1. one Ta adatom at the A step of Pd(111), the step with a square microfacet: transition-state theory on RPBE with PBEsol's prefactor (remark: the same calculation in r2SCAN+rVV10 missed its lab check on barriers; the adatom is metastable, as it's lower once it enters or rearranges the surface; the slab's magnetism may be an artefact; the prefactor is assumed, and may be tenfold off) k_ex,down per path (T = 25 °C) 1.3e+07 s⁻¹, k_ex,down per path (T = 100 °C) 1.6e+08 s⁻¹, k_ex,down per path (T = 250 °C) 2.7e+09 s⁻¹, k_ex,down per path (T = 400 °C) 1.3e+10 s⁻¹
2. a single Mn adatom at a B step (with a triangular microfacet) of Rh(111): transition-state theory on PBEsol (remark: the same calculation in r2SCAN+rVV10 missed its lab check on barriers; the prefactor is assumed, and may be tenfold off) k_ex,down per path (T = 25 °C) 2600 s⁻¹, k_ex,down per path (T = 100 °C) 160000 s⁻¹, k_ex,down per path (T = 250 °C) 1.8e+07 s⁻¹, k_ex,down per path (T = 400 °C) 2.4e+08 s⁻¹
3. one In adatom at the A step of Al(111), the step with a square microfacet: transition-state theory on PBEsol with r²SCAN+rVV10's prefactor (remark: the same calculation in r2SCAN+rVV10 missed its lab check on barriers; the prefactor is assumed, and may be tenfold off) k_ex,down per path (T = 25 °C) 1.2e+09 s⁻¹, k_ex,down per path (T = 100 °C) 4.5e+09 s⁻¹, k_ex,down per path (T = 250 °C) 2.1e+10 s⁻¹
4. stepped Pt(100) surface with a single Hf adatom at a close-packed step: transition-state theory on RPBE with r²SCAN+rVV10's prefactor (remark: the same calculation in r2SCAN+rVV10 missed its lab check on barriers; the adatom is metastable, as it's lower once it enters or rearranges the surface; the prefactor is assumed, and may be tenfold off) k_ex,down per path (T = 25 °C) 880000 s⁻¹, k_ex,down per path (T = 100 °C) 1.7e+07 s⁻¹, k_ex,down per path (T = 250 °C) 5.2e+08 s⁻¹, k_ex,down per path (T = 400 °C) 3.4e+09 s⁻¹
5. single Ru adatom at an A step (with a square microfacet), with Si in every third site of its edge, of Ru(0001): transition-state theory on r²SCAN+rVV10 with PBEsol's prefactor (remark: this method missed its lab check on barriers; functionals disagree on its spin; the slab's magnetism may be an artefact; the added element's arrangement is assumed; the prefactor is assumed, and may be tenfold off) k_ex,down per path (T = 25 °C) 8.4e+06 s⁻¹, k_ex,down per path (T = 100 °C) 1.1e+08 s⁻¹, k_ex,down per path (T = 250 °C) 2.1e+09 s⁻¹, k_ex,down per path (T = 400 °C) 1.1e+10 s⁻¹
6. one Mg adatom at the A step of Ag(111), the step with a square microfacet: transition-state theory on PBEsol with r²SCAN+rVV10's prefactor (remark: the same calculation in r2SCAN+rVV10 missed its lab check on barriers; the prefactor is assumed, and may be tenfold off) k_ex,down per path (T = 25 °C) 6.5e+06 s⁻¹, k_ex,down per path (T = 100 °C) 8.3e+07 s⁻¹, k_ex,down per path (T = 250 °C) 1.5e+09 s⁻¹, k_ex,down per path (T = 400 °C) 7.6e+09 s⁻¹
7. one Cu adatom at the A step of Zr(0001), the step with a square microfacet: transition-state theory on PBEsol (remark: the same calculation in r2SCAN+rVV10 missed its lab check on barriers; the prefactor is assumed, and may be tenfold off) k_ex,down per path (T = 25 °C) 5.4e+08 s⁻¹, k_ex,down per path (T = 100 °C) 2.8e+09 s⁻¹, k_ex,down per path (T = 250 °C) 1.8e+10 s⁻¹, k_ex,down per path (T = 400 °C) 5e+10 s⁻¹
8. a single Zr adatom at a close-packed step of Ir(100): transition-state theory on PBEsol with r²SCAN+rVV10's prefactor (remark: the same calculation in r2SCAN+rVV10 missed its lab check on barriers; the prefactor is assumed, and may be tenfold off) k_ex,down per path (T = 25 °C) 1.8e-15 s⁻¹, k_ex,down per path (T = 100 °C) 5.2e-10 s⁻¹, k_ex,down per path (T = 250 °C) 0.00086 s⁻¹, k_ex,down per path (T = 400 °C) 2.4 s⁻¹
9. one Sb adatom at the A step of Cu(111), the step with a square microfacet: transition-state theory on PBEsol with r²SCAN+rVV10's prefactor (remark: the same calculation in r2SCAN+rVV10 missed its lab check on barriers; the prefactor is assumed, and may be tenfold off; only a scale, as the barrier is under 3 kT) k_ex,down per path (T = 400 °C) 1.3e+11 s⁻¹